| crystal | case | theory | remark | peak cross-section of the O K-edge absorption (1st of 2 peaks) [Mb] | peak cross-section of the O K-edge absorption (2nd of 2 peaks) [Mb] |
|---|---|---|---|---|---|
| amorphous In-Ga-O with In:Ga = 1:2 | O atom (neighbours Ga at 1.83 Å (which has 4 O), Ga at 1.86 Å (4 O), In at 2.17 Å (5 O); 2.64 Å from the defect) at an O vacancy (charge 0; the missing O was bonded to 2 In and 2 Ga; nearest metals Ga at 1.5 Å, In at 1.8 Å, In at 2.2 Å, Ga at 2.5 Å and Ga at 3.7 Å), broadening of 1 eV, energy axis shifted so the ZnO peak matches experiment | r²SCAN with a full core hole | not checked against measurements; a learned potential made the glass | 1.04 | 1.18 |